Relaxed structures from a DFT study of an O vacancy near the interface of HfO2 on Ge(001)

They can include metastable forms and reference structures, such as a clean host or a free molecule. Learned potentials proposed many of the starting structures, and made any amorphous part.

A periodic cell (Ge88H4Hf37O85, charge -1, net moment 1 μB), relaxed in HSE06:
214
Lattice="11.3521 0 0 0 11.3521 0 -0.0988 -0.4446 27.7928" pbc="T T T"
Ge 0.443 2.448 0.468
Ge 8.195 5.505 0.542
Ge 5.9 7.93 0.488
Ge 11.093 8.787 0.495
Ge 2.714 0.016 0.603
Ge 3.336 5.019 0.625
Ge 5.141 3.246 0.681
Ge 8.765 11.333 0.71
Ge 9.826 7.031 1.71
Ge 7.086 9.793 1.725
Ge 4.226 1.375 1.941
Ge 1.494 4.115 1.931
Ge 4.224 6.904 1.94
Ge 1.328 9.91 1.989
Ge 10.122 1.431 2.052
Ge 6.956 4.112 2.071
Ge 11.308 5.618 3.164
Ge 5.683 11.234 3.218
Ge 2.796 8.42 3.28
Ge 8.485 8.433 3.266
Ge 2.802 2.704 3.444
Ge 8.525 2.762 3.371
Ge 5.646 5.621 3.477
Ge 0.022 11.291 3.514
Ge 7.087 1.281 4.71
Ge 9.925 4.258 4.727
Ge 1.361 6.993 4.676
Ge 4.236 9.87 4.697
Ge 4.21 4.166 4.819
Ge 7.079 7.085 4.789
Ge 9.867 9.836 4.769
Ge 1.416 1.362 4.906
Ge 5.677 2.735 6.146
Ge 11.321 8.417 6.133
Ge 2.861 -0.079 6.216
Ge 8.464 -0.086 6.187
Ge 11.309 2.829 6.208
Ge 2.763 5.612 6.161
Ge 8.503 5.66 6.173
Ge 5.636 8.49 6.181
Ge 4.269 1.371 7.622
Ge 9.863 1.384 7.585
Ge 1.381 4.234 7.642
Ge 7.067 4.204 7.552
Ge 4.167 7.065 7.563
Ge 9.909 7.061 7.616
Ge 1.369 9.856 7.559
Ge 7.043 9.897 7.636
Ge 5.592 5.617 8.936
Ge 11.301 -0.055 8.962
Ge 2.832 2.803 9.023
Ge 8.471 2.825 9.014
Ge 11.304 5.654 9.048
Ge 2.764 8.479 9.014
Ge 8.509 8.508 9.034
Ge 5.654 -0.03 9.068
Ge 7.016 7.051 10.321
Ge 1.387 1.335 10.363
Ge 4.148 9.934 10.432
Ge 7.073 1.42 10.459
Ge 4.246 4.238 10.467
Ge 9.915 4.213 10.461
Ge 1.324 7.11 10.467
Ge 9.92 9.939 10.5
Ge 5.617 8.491 11.731
Ge 0.025 2.737 11.812
Ge 2.7 5.627 11.821
Ge 8.419 5.682 11.764
Ge 2.775 0.037 11.894
Ge 8.551 0.095 11.907
Ge 5.58 2.722 11.906
Ge -0.006 8.564 11.982
Ge 4.101 7.139 13.13
Ge 6.914 10.082 13.11
Ge 7.159 4.129 13.21
Ge 9.786 7.119 13.24
Ge 1.386 4.145 13.302
Ge 10.101 1.355 13.416
Ge 3.802 1.753 13.385
Ge 1.281 10.13 13.47
Ge 5.734 5.775 14.262
Ge 5.272 0.054 14.402
Ge 10.779 5.207 14.351
Ge 9.15 3.321 14.527
Ge 8.096 8.466 14.51
Ge 3.073 8.871 14.582
O 6.769 7.223 14.747
Ge 0.43 0.537 15.181
O 4.312 10.077 15.242
H 6.188 0.571 15.545
H 11.169 5.579 15.775
O 5.514 5.418 16.003
Ge 1.794 3.721 16.139
O 2.731 8.321 16.219
O 8.963 2.915 16.308
O 2.692 5.335 16.328
O 8.064 8.737 16.291
O 10.72 -0.134 16.568
O 3.395 2.84 16.576
O 8.472 5.849 16.69
Hf 6.652 7.08 16.869
O 0.047 8.066 17.053
O 8.003 0.374 17.218
O 5.969 3.076 17.301
O 5.105 8.121 17.28
O 4.356 0.573 17.448
Hf 1.823 6.975 17.446
O 2.111 10.697 17.428
Hf 7.746 4.108 17.497
Hf 4.293 4.477 17.524
Hf 4.079 9.832 17.518
Hf 6.27 1.151 17.944
Hf 2.463 1.337 17.898
Hf 9.79 1.424 17.915
O 0.272 5.695 17.853
O 1.608 3.349 18.043
Hf 9.884 6.935 18.09
Hf 0.266 9.938 18.113
Hf 8.129 9.866 18.149
O 6.099 10.307 18.272
O 6.08 5.529 18.355
O 7.765 7.616 18.557
O 0.483 0.98 18.661
O 3.195 5.886 18.703
O 7.984 2.42 18.838
O 10.298 3.241 18.813
O 9.859 8.876 18.756
O 1.822 8.382 18.92
O 9.611 -0.194 19.019
O 8.504 5.06 19.08
Hf 0.475 4.35 19.377
O 3.917 9.85 19.549
O 4.236 3.679 19.605
O 2.849 1.112 19.831
O 5.743 0.981 19.863
Hf 6.949 6.338 19.977
O 10.425 6.557 19.95
O 0.44 10.215 20.134
O 7.711 10.083 20.177
Hf 8.972 3.545 20.472
O 6.045 8.076 20.53
Hf 5.715 10.192 20.523
O 1.247 2.905 20.722
Hf 3.433 5.434 20.669
Hf 0.849 0.891 20.776
Hf 4.415 2.089 20.836
Hf 2.411 9.042 20.77
O 10.164 1.645 20.911
O 1.372 5.519 20.873
Hf 9.555 10.264 20.967
O 7.867 5.147 21.337
O 3.373 7.308 21.318
O 10.576 4.386 21.435
O 5.393 5.7 21.391
Hf 10.93 6.687 21.853
O 9.508 8.455 21.892
O 4.199 9.483 22.006
O 1.995 10.791 21.991
O 0.897 8.258 22.116
O 5.474 0.215 22.231
O 8.117 2.857 22.218
O 3.067 4.255 22.333
O 10.879 -0.245 22.382
O 8.395 -0.022 22.449
O 3.254 1.665 22.437
O 5.372 3.053 22.416
Hf 5.194 7.668 22.369
Hf 1.042 3.929 22.494
Hf 6.758 4.41 22.831
O 6.765 9.088 22.844
Hf 9.618 1.609 22.867
O 0.36 2.06 23.244
Hf 3.666 -0.2 23.252
O 6.79 6.576 23.343
O 0.705 5.706 23.44
O 9.551 6.357 23.37
Hf 0.637 9.783 23.452
Hf 8.415 8.127 23.69
Hf 6.779 -0.327 23.786
Hf 3.83 3.144 23.869
O 4.646 7.443 24.319
O 2.487 9.771 24.257
O 9.601 3.338 24.441
O 10.368 8.975 24.449
O 1.89 3.672 24.536
O 4.959 4.668 24.559
O 4.993 10.393 24.647
O 9.474 0.905 24.789
O 6.885 1.509 24.756
O 7.412 4.478 24.788
O 3.073 1.369 24.86
O 8.038 9.833 24.95
O 0.372 -0.22 25.111
Hf 1.101 1.688 25.138
Hf 9.378 5.305 25.073
Hf 6.103 6.245 25.273
Hf 1.477 5.686 25.381
O 8.12 6.95 25.455
Hf 3.697 8.81 25.566
Hf 8.355 2.349 25.716
O 2.201 7.472 25.665
Hf 9.788 10.508 25.659
O 11.04 5.678 26.107
O 11.255 2.433 26.621
O 5.255 7.754 26.639
O 2.676 4.883 26.815
O 8.525 0.53 27.039
O 8.681 4.073 26.993
H 0.297 7.96 26.967
H 5.528 2.425 27.057
O 3.37 9.896 27.23
O 1.568 0.82 27.603
O 6.72 6.023 27.605
O 9.885 9.723 27.646

A periodic cell (Ge88H4Hf37O85, charge -1, net moment 1 μB), relaxed in HSE06:
214
Lattice="11.3521 0 0 0 11.3521 0 -0.0988 -0.4446 27.7928" pbc="T T T"
Ge 0.275 2.412 0.509
Ge 5.784 7.937 0.537
Ge 11.048 8.722 0.482
Ge 2.595 0.044 0.628
Ge 5.028 3.214 0.644
Ge 3.213 4.988 0.636
Ge 8.063 5.513 0.574
Ge 8.755 11.225 0.719
Ge 9.758 6.988 1.708
Ge 7.024 9.751 1.738
Ge 4.148 1.355 1.944
Ge 1.395 4.058 1.948
Ge 4.133 6.847 1.962
Ge 1.259 9.86 1.986
Ge 10.033 1.347 2.106
Ge 6.85 4.047 2.051
Ge 11.226 5.563 3.169
Ge 5.609 11.193 3.204
Ge 2.717 8.367 3.285
Ge 8.421 8.375 3.266
Ge 2.718 2.644 3.45
Ge 8.426 2.704 3.367
Ge 5.564 5.547 3.48
Ge 11.314 11.209 3.536
Ge 7.013 1.212 4.708
Ge 9.855 4.182 4.716
Ge 1.294 6.923 4.676
Ge 4.187 9.797 4.681
Ge 4.139 4.083 4.824
Ge 7.028 6.998 4.769
Ge 9.811 9.749 4.777
Ge 1.368 1.276 4.908
Ge 11.259 8.322 6.141
Ge 5.588 8.397 6.149
Ge 5.61 2.646 6.151
Ge 11.256 2.744 6.184
Ge 2.7 5.529 6.151
Ge 8.451 5.581 6.167
Ge 2.818 11.184 6.206
Ge 8.408 11.188 6.165
Ge 7.023 4.112 7.53
Ge 4.142 6.954 7.53
Ge 1.343 9.748 7.537
Ge 4.225 1.257 7.628
Ge 9.832 1.283 7.553
Ge 1.324 4.138 7.625
Ge 9.873 6.948 7.63
Ge 7.017 9.782 7.593
Ge 5.567 5.521 8.924
Ge 11.272 11.183 8.921
Ge 2.786 2.713 8.998
Ge 8.455 2.736 8.961
Ge 2.73 8.338 8.969
Ge 8.472 8.409 9.019
Ge 5.622 11.163 9.029
Ge 11.264 5.528 9.067
Ge 1.335 1.243 10.316
Ge 7.075 1.278 10.337
Ge 7.003 6.941 10.313
Ge 4.184 4.158 10.44
Ge 4.163 9.713 10.385
Ge 9.858 4.087 10.476
Ge 1.328 6.978 10.456
Ge 9.918 9.82 10.469
Ge 5.657 2.66 11.729
Ge 2.725 11.16 11.709
Ge 8.574 0.023 11.816
Ge -0.029 2.598 11.813
Ge 8.394 5.593 11.782
Ge 5.586 8.275 11.781
Ge 2.734 5.584 11.881
Ge -0.015 8.41 11.95
Ge 7.024 9.902 12.943
Ge 4.081 1.314 13.039
Ge 7.108 4.02 13.156
Ge 1.334 4.068 13.223
Ge 9.845 6.947 13.276
Ge 4.244 6.876 13.366
Ge 1.391 9.931 13.362
Ge 10.05 1.229 13.451
Ge 5.494 -0.169 14.298
Ge 10.778 5.01 14.427
Ge 8.127 8.332 14.379
Ge 9.038 3.218 14.495
Ge 5.306 4.947 14.491
O 6.751 7.245 14.639
Ge 3.16 8.732 14.601
Ge 2.779 2.624 14.654
Ge 0.503 0.29 15.018
O 4.288 3.583 15.166
O 4.415 9.997 15.171
H 6.29 0.553 15.401
H 11.209 5.268 15.864
O 6.004 5.217 16.113
O 8.131 8.826 16.119
O 8.643 3.044 16.218
O 3.236 5.655 16.26
O 2.66 8.447 16.253
O 11.125 10.757 16.38
O 8.59 5.971 16.696
Hf 6.755 7.124 16.679
O 0.212 7.72 16.941
O 5.132 8.047 17.223
O 2.336 10.713 17.33
O 4.494 0.736 17.426
Hf 2.042 6.756 17.4
Hf 4.293 9.832 17.412
O 5.908 3.029 17.469
Hf 7.635 4.236 17.485
Hf 4.311 4.481 17.476
O 8.433 0.484 17.676
O 6.283 10.425 17.687
O 2.621 3.204 17.782
Hf 0.637 9.55 17.793
Hf 8.264 9.798 17.948
Hf 6.436 1.169 18.037
O 0.483 5.517 17.973
Hf 2.656 1.177 18.094
Hf 10.032 6.821 18.11
O 6.024 5.593 18.417
O 10.054 8.956 18.415
O 7.778 7.775 18.466
O 0.599 1.556 18.621
Hf 9.81 1.613 18.743
O 3.179 5.66 18.763
O 2.068 8.233 18.83
O 10.456 3.59 18.927
O 8.033 2.715 18.977
O 8.515 5.301 19.01
Hf 1.066 3.89 19.067
O 4.163 9.892 19.488
O 10.164 -0.091 19.738
O 1.138 10.365 19.682
O 5.85 0.921 19.909
O 4.371 3.692 19.947
Hf 6.953 6.545 19.89
O 7.677 10.205 19.945
O 3.014 1.093 20.002
O 10.394 6.725 20.052
Hf 9.152 4.067 20.522
O 6.046 8.21 20.567
Hf 2.508 9.136 20.637
Hf 0.71 0.728 20.727
O 1.455 5.163 20.669
Hf 5.752 10.282 20.715
O 1.19 2.731 20.844
Hf 3.491 5.404 20.75
O 9.985 2.035 20.866
Hf 4.555 2.078 21.039
O 7.968 5.587 21.348
O 3.376 7.345 21.287
Hf 9.163 10.376 21.257
O 5.45 5.824 21.451
O 10.544 4.623 21.847
Hf 10.839 6.804 21.959
O 0.846 8.409 21.974
O 9.39 8.53 22
O 4.141 9.601 22.018
O 1.918 10.911 22.045
O 8.077 3.208 22.123
O 10.797 -0.158 22.274
O 5.39 0.372 22.334
Hf 5.116 7.769 22.363
O 8.194 0.312 22.457
Hf 1.047 3.996 22.457
O 3.078 4.451 22.526
O 3.263 1.817 22.568
O 5.384 3.218 22.663
Hf 6.776 4.66 22.733
O 6.761 9.365 22.72
Hf 9.502 1.926 22.869
Hf 3.555 -0.065 23.34
O 0.192 2.195 23.32
O 0.839 5.912 23.372
O 6.71 6.822 23.399
Hf 0.602 9.856 23.373
O 9.506 6.485 23.524
Hf 8.303 8.187 23.777
Hf 6.685 -0.183 23.935
Hf 3.784 3.296 24.023
O 4.561 7.575 24.317
O 2.411 9.81 24.258
O 10.337 9.054 24.427
O 9.383 3.395 24.495
O 1.759 3.735 24.579
O 9.398 0.921 24.699
O 7.22 4.734 24.689
O 4.921 10.51 24.695
O 2.938 1.43 24.941
O 6.846 1.578 24.983
O 4.676 4.824 24.969
O 7.98 9.915 24.955
O 0.323 -0.144 25.058
Hf 0.971 1.791 25.152
Hf 9.2 5.388 25.164
Hf 5.955 6.343 25.324
Hf 1.404 5.748 25.355
O 8.031 7.065 25.567
Hf 3.579 8.859 25.604
Hf 9.799 10.558 25.636
O 2.135 7.525 25.764
Hf 8.427 2.27 25.876
O 10.952 5.689 26.047
O 10.964 2.337 26.665
O 5.137 7.827 26.701
O 2.413 4.887 26.901
H 5.416 2.363 27.036
O 8.523 4.119 26.977
H 0.278 7.892 26.974
O 8.562 0.473 27.07
O 3.27 9.978 27.233
O 1.421 0.831 27.634
O 6.603 6.047 27.644
O 9.867 9.668 27.617

A periodic cell (Ge88H4Hf37O85, charge -2), relaxed in HSE06:
214
Lattice="11.3521 0 0 0 11.3521 0 -0.0988 -0.4446 27.7928" pbc="T T T"
Ge 0.306 2.4 0.487
Ge 8.102 5.488 0.542
Ge 5.821 7.921 0.519
Ge 11.058 8.72 0.468
Ge 2.621 0.024 0.62
Ge 5.055 3.195 0.654
Ge 3.247 4.964 0.657
Ge 8.771 11.23 0.683
Ge 9.777 6.978 1.696
Ge 7.047 9.748 1.724
Ge 4.163 1.34 1.949
Ge 1.413 4.043 1.95
Ge 6.88 4.044 2.042
Ge 4.162 6.843 1.953
Ge 1.272 9.849 1.978
Ge 10.047 1.344 2.083
Ge 11.242 5.555 3.166
Ge 5.627 11.181 3.204
Ge 2.734 8.357 3.28
Ge 8.438 8.369 3.259
Ge 8.445 2.697 3.363
Ge 2.73 2.63 3.456
Ge 5.587 5.541 3.476
Ge 11.32 11.203 3.523
Ge 7.025 1.21 4.71
Ge 9.867 4.178 4.717
Ge 1.308 6.917 4.678
Ge 4.196 9.792 4.682
Ge 4.152 4.082 4.826
Ge 7.04 7 4.769
Ge 9.82 9.746 4.781
Ge 1.367 1.266 4.908
Ge 11.271 8.319 6.148
Ge 5.618 2.644 6.159
Ge 11.262 2.74 6.189
Ge 2.709 5.526 6.163
Ge 8.461 5.582 6.168
Ge 5.595 8.396 6.155
Ge 2.818 11.178 6.207
Ge 8.413 11.189 6.176
Ge 7.03 4.119 7.538
Ge 4.146 6.962 7.545
Ge 4.215 1.258 7.631
Ge 9.836 1.289 7.568
Ge 1.326 4.134 7.637
Ge 9.879 6.946 7.639
Ge 1.35 9.745 7.554
Ge 7.009 9.788 7.607
Ge 5.569 5.525 8.935
Ge 11.277 11.187 8.934
Ge 2.783 2.711 9.018
Ge 8.457 2.748 8.978
Ge 2.735 8.342 9
Ge 8.475 8.416 9.024
Ge 5.597 11.166 9.045
Ge 11.264 5.523 9.086
Ge 1.329 1.243 10.346
Ge 7.047 1.298 10.332
Ge 7.001 6.956 10.322
Ge 4.142 9.732 10.442
Ge 9.86 4.089 10.517
Ge 4.182 4.166 10.454
Ge 1.326 6.973 10.479
Ge 9.912 9.832 10.479
Ge 2.699 -0.171 11.786
Ge 8.551 0.055 11.793
Ge 5.639 2.665 11.753
Ge 8.39 5.619 11.803
Ge 5.599 8.293 11.809
Ge -0.032 2.591 11.859
Ge 2.718 5.564 11.908
Ge -0.009 8.427 11.96
Ge 7.035 9.936 12.964
Ge 4.036 1.383 13.102
Ge 7.096 4.044 13.168
Ge 1.389 4.001 13.286
Ge 9.849 6.974 13.293
Ge 4.23 6.897 13.366
Ge 1.295 9.979 13.443
Ge 10.015 1.188 13.47
Ge 5.479 -0.133 14.296
Ge 10.801 5.009 14.387
Ge 8.178 8.415 14.437
Ge 9.044 3.228 14.472
Ge 5.32 4.999 14.521
Ge 3.136 8.768 14.579
O 6.765 7.36 14.664
Ge 2.798 2.609 14.887
Ge 0.341 0.278 15.243
O 4.305 3.679 15.249
O 4.404 10.02 15.166
H 6.292 0.549 15.423
H 11.167 5.281 15.84
O 6.024 5.287 16.145
O 8.673 3.097 16.219
O 2.706 8.467 16.248
O 8.174 8.892 16.185
O 3.215 5.729 16.334
O 10.838 10.743 16.575
O 8.568 6.016 16.672
Hf 6.751 7.222 16.69
O 0.168 7.831 16.968
O 5.087 8.052 17.258
O 4.411 0.694 17.371
Hf 7.591 4.253 17.435
Hf 1.982 6.862 17.407
Hf 4.223 9.823 17.396
O 2.203 10.687 17.393
O 5.868 3.05 17.477
Hf 4.27 4.527 17.502
O 8.282 0.586 17.562
O 2.562 3.256 17.839
O 6.247 10.394 17.784
O 0.419 5.606 17.935
Hf 6.333 1.146 17.973
Hf 2.56 1.208 18.009
Hf 0.465 9.615 17.968
Hf 8.334 9.91 18.045
Hf 9.964 6.783 18.107
O 5.897 5.606 18.475
O 7.724 7.801 18.474
Hf 9.787 1.621 18.647
O 9.991 8.779 18.637
O 0.567 1.407 18.67
O 2.964 5.598 18.833
O 10.55 3.595 18.926
O 8.439 5.315 18.942
O 1.992 8.262 18.882
O 8.1 2.784 18.988
Hf 1.129 4.112 19.106
O 9.849 -0.259 19.366
O 4.077 9.904 19.479
O 0.993 10.354 19.847
O 5.797 0.945 19.871
Hf 6.903 6.559 19.868
O 2.956 1.099 19.95
O 4.326 3.725 19.971
O 7.608 10.166 20
O 10.294 6.395 20.088
Hf 9.205 4.136 20.44
O 5.982 8.207 20.546
Hf 5.697 10.282 20.648
Hf 2.491 9.151 20.669
Hf 0.857 0.858 20.763
O 10.099 1.868 20.777
O 1.296 2.873 20.803
O 1.365 5.36 20.832
Hf 3.472 5.44 20.815
Hf 4.527 2.088 21.009
Hf 9.223 10.347 21.158
O 7.94 5.567 21.299
O 3.384 7.372 21.31
O 5.429 5.82 21.484
O 10.533 4.468 21.942
Hf 10.934 6.701 21.924
O 9.413 8.512 21.933
O 8.126 3.176 22.034
O 0.861 8.361 21.983
O 4.16 9.605 22.023
O 1.97 10.911 22.069
O 10.848 -0.202 22.17
O 5.405 0.366 22.306
O 8.254 0.27 22.412
Hf 5.151 7.778 22.379
Hf 1.06 3.982 22.515
O 3.256 1.807 22.552
O 5.396 3.193 22.639
O 3.096 4.461 22.559
Hf 6.812 4.619 22.689
O 6.764 9.308 22.737
Hf 9.55 1.905 22.776
O 0.277 2.104 23.244
Hf 0.618 9.842 23.342
Hf 3.593 -0.082 23.35
O 0.841 5.867 23.444
O 6.748 6.79 23.384
O 9.561 6.467 23.469
Hf 8.351 8.172 23.719
Hf 6.725 -0.213 23.873
Hf 3.821 3.277 24.022
O 2.439 9.768 24.246
O 4.58 7.527 24.322
O 9.456 3.375 24.447
O 10.356 9.043 24.391
O 9.45 0.913 24.64
O 1.775 3.695 24.598
O 7.276 4.692 24.646
O 4.964 10.485 24.682
O 2.978 1.405 24.937
O 6.884 1.557 24.919
O 8.014 9.897 24.921
O 0.355 -0.178 25.033
O 4.731 4.776 24.983
Hf 1.005 1.749 25.129
Hf 9.253 5.37 25.109
Hf 6.01 6.314 25.302
Hf 1.424 5.718 25.405
O 8.082 7.032 25.526
Hf 3.609 8.831 25.597
Hf 9.813 10.55 25.599
Hf 8.46 2.263 25.806
O 2.173 7.49 25.8
O 10.964 5.671 26.079
O 11.008 2.315 26.636
O 5.19 7.813 26.68
O 8.551 4.092 26.943
O 2.447 4.834 26.915
O 8.589 0.472 27.024
H 5.427 2.347 27.039
H 0.289 7.892 26.96
O 3.303 9.959 27.226
O 1.45 0.81 27.618
O 6.643 6.031 27.62
O 9.883 9.666 27.591

A periodic cell (Ge88H4Hf37O85, charge -2), relaxed in HSE06:
214
Lattice="11.3521 0 0 0 11.3521 0 -0.0988 -0.4446 27.7928" pbc="T T T"
Ge 11.082 8.815 0.434
Ge 0.397 2.469 0.502
Ge 8.173 5.532 0.517
Ge 5.878 7.967 0.493
Ge 2.699 0.057 0.599
Ge 5.121 3.26 0.665
Ge 3.31 5.032 0.691
Ge 8.773 11.338 0.664
Ge 9.84 7.038 1.669
Ge 7.093 9.81 1.713
Ge 4.228 1.39 1.942
Ge 1.488 4.098 1.984
Ge 6.952 4.115 2.044
Ge 4.234 6.913 1.964
Ge 1.316 9.916 1.958
Ge 10.104 1.412 2.061
Ge 11.305 5.627 3.166
Ge 8.501 8.431 3.24
Ge 5.689 11.24 3.209
Ge 2.788 8.43 3.268
Ge 8.515 2.765 3.358
Ge 2.813 2.685 3.471
Ge 5.659 5.608 3.478
Ge 0.022 11.273 3.508
Ge 7.097 1.277 4.706
Ge 9.929 4.248 4.716
Ge 1.373 6.99 4.676
Ge 4.247 9.86 4.683
Ge 4.23 4.152 4.833
Ge 7.107 7.069 4.767
Ge 9.881 9.813 4.769
Ge 1.428 1.329 4.904
Ge -0.016 8.395 6.144
Ge 5.654 8.461 6.15
Ge 8.484 -0.095 6.173
Ge 5.699 2.715 6.162
Ge -0.021 2.811 6.185
Ge 2.779 5.603 6.162
Ge 8.523 5.65 6.17
Ge 2.877 11.247 6.213
Ge 4.287 1.333 7.624
Ge 9.913 1.356 7.571
Ge 1.394 4.209 7.629
Ge 7.105 4.186 7.555
Ge 4.208 7.039 7.56
Ge 9.94 7.022 7.629
Ge 1.405 9.824 7.563
Ge 7.072 9.855 7.594
Ge 5.633 5.594 8.946
Ge -0.014 -0.095 8.966
Ge 5.673 -0.111 9.031
Ge 2.85 2.783 9.008
Ge 8.55 2.815 8.991
Ge 2.797 8.439 9.014
Ge 8.536 8.489 9.015
Ge -0.023 5.602 9.069
Ge 7.151 1.338 10.327
Ge 7.067 7.037 10.319
Ge 1.405 1.33 10.36
Ge 4.206 9.85 10.446
Ge 4.24 4.225 10.454
Ge 9.949 4.175 10.523
Ge 1.367 7.066 10.466
Ge 9.956 9.89 10.501
Ge 5.749 2.72 11.711
Ge 2.759 -0.066 11.834
Ge 8.46 5.696 11.795
Ge 5.66 8.398 11.78
Ge 8.616 0.101 11.855
Ge 0.055 2.671 11.886
Ge 2.782 5.683 11.873
Ge 0.025 8.492 11.989
Ge 7.078 9.98 13.023
Ge 4.202 1.446 13.126
Ge 7.142 4.137 13.136
Ge 1.406 4.187 13.288
Ge 4.325 6.992 13.316
Ge 9.866 7.041 13.34
Ge 10.11 1.268 13.491
Ge 1.351 10.04 13.45
Ge 5.498 -0.146 14.397
Ge 5.236 4.984 14.379
Ge 3.368 3.281 14.536
Ge 9.037 3.264 14.475
Ge 10.783 5.067 14.453
Ge 8.127 8.396 14.5
O 6.72 7.324 14.645
Ge 3.149 8.77 14.57
O 4.365 10.036 15.2
Ge 0.42 0.303 15.27
H 6.305 0.486 15.555
H 11.192 5.308 15.895
O 5.857 5.143 16.05
O 3.328 2.733 16.21
O 8.59 3.043 16.19
O 2.644 8.404 16.205
O 8.044 8.845 16.234
O 3.05 5.542 16.408
O 10.812 10.718 16.448
O 8.454 5.934 16.637
Hf 6.594 7.096 16.671
O 0.06 7.85 16.986
O 5.003 8.052 17.193
O 4.351 0.521 17.376
Hf 7.451 4.169 17.407
Hf 1.858 6.867 17.405
O 8.126 0.463 17.519
O 5.738 2.978 17.507
Hf 4.037 9.774 17.481
O 2.083 10.66 17.453
Hf 3.994 4.348 17.666
Hf 2.478 1.299 17.768
O 0.278 5.6 17.902
Hf 6.243 1.078 17.972
Hf 0.256 9.658 18.023
Hf 9.836 6.674 18.109
Hf 8.193 9.771 18.131
O 2.224 3.299 18.241
O 6.116 10.274 18.2
O 5.792 5.555 18.385
Hf 9.738 1.492 18.545
O 7.585 7.69 18.451
O 0.501 1.189 18.595
O 9.865 8.572 18.738
O 8.027 2.685 18.934
O 8.322 5.231 18.907
O 2.801 5.657 18.936
O 1.894 8.278 18.867
O 10.453 3.438 18.965
O 9.842 10.857 18.992
Hf 0.88 4.27 19.315
O 3.934 9.862 19.515
O 2.903 1.114 19.791
Hf 6.771 6.455 19.841
O 5.756 0.968 19.87
O 4.268 3.749 19.93
O 0.73 10.214 19.996
O 10.246 6.099 20.142
O 7.702 10.14 20.137
Hf 9.053 4.027 20.415
O 5.946 8.159 20.501
Hf 5.703 10.234 20.508
O 10.045 1.402 20.644
Hf 0.977 0.833 20.658
Hf 2.428 9.098 20.704
Hf 4.451 2.072 20.945
O 1.233 2.857 20.857
Hf 3.4 5.43 20.881
O 1.238 5.431 21.037
Hf 9.459 10.438 21.039
O 7.836 5.46 21.263
O 3.338 7.352 21.357
O 5.362 5.787 21.476
O 10.432 3.941 21.916
Hf 10.962 6.723 21.915
O 9.513 8.587 21.912
O 8.045 3.046 22.012
O 4.186 9.567 21.996
O 2.015 10.834 22.001
O 0.871 8.309 22.09
O 5.421 0.331 22.231
O 10.919 -0.147 22.334
O 8.338 0.195 22.393
Hf 5.168 7.767 22.378
O 3.221 1.752 22.507
O 5.339 3.167 22.565
Hf 1 3.892 22.63
O 3.029 4.403 22.578
Hf 9.647 1.894 22.745
Hf 6.781 4.538 22.709
O 6.757 9.217 22.754
Hf 3.638 -0.13 23.286
O 9.516 6.43 23.347
O 0.323 2.067 23.409
O 6.753 6.711 23.36
Hf 0.61 9.853 23.412
O 0.626 5.728 23.523
Hf 8.375 8.195 23.65
Hf 6.771 -0.218 23.754
Hf 3.839 3.225 24.016
O 4.598 7.499 24.318
O 2.445 9.831 24.274
O 9.483 3.397 24.421
O 10.345 9.047 24.426
O 9.374 0.969 24.632
O 4.988 10.432 24.625
O 1.837 3.691 24.688
O 7.325 4.606 24.675
O 6.782 1.573 24.806
O 3.084 1.403 24.935
O 4.798 4.734 24.918
O 7.997 9.897 24.891
O 0.329 -0.175 25.122
Hf 9.315 5.38 25.055
Hf 1.11 1.71 25.239
Hf 6.051 6.299 25.277
Hf 1.413 5.719 25.45
O 8.109 7.014 25.461
Hf 3.657 8.851 25.559
Hf 9.754 10.603 25.584
Hf 8.319 2.355 25.689
O 2.174 7.507 25.696
O 10.953 5.732 26.14
O 11.145 2.425 26.668
O 5.22 7.811 26.657
O 8.586 4.116 26.931
H 0.315 8.013 26.916
O 8.539 0.559 27
H 5.492 2.421 27.046
O 2.49 4.957 26.972
O 3.357 9.951 27.226
O 1.553 0.878 27.606
O 6.704 6.075 27.619
O 9.875 9.749 27.587
